sapphire (Al2O3), nitrogen substituting for oxygen neighboring nitrogen substituting for oxygen (N_{O}–N_{O}), charge -1, spin 1/2, about C1 symmetry, nucleus: Al with 2 N at 1.84 to 1.99 Å and 4 O at 1.87 to 2.09 Å, 1.99 Å from the atom with the most spin | HSE (remark: the sign means little, as η is near 1) | ²⁷Al CQ -9.26 MHz | asymmetry parameter of the electric-field-gradient (EFG) tensor 0.94
AlN, vacancy on the nitrogen sublattice neighboring a vacancy on the aluminum sublattice (V_{N}–V_{Al}), charge -1, spin 1/2, about Cs symmetry, nucleus: Al with 4 N at 1.87 to 1.93 Å, 5.05 Å from the atom with the most spin, mean of 2 alike | r²SCAN on HSE06 geometries | ²⁷Al CQ 5.11 MHz | atomic spin population (Voronoi partitioning) 0.004 electrons